Simulation summary

formula; symmetry; method; computed bandgap energy [eV]
TaTi5Fe2; P-4m2, no. 115; DFT-HSE06; 0.00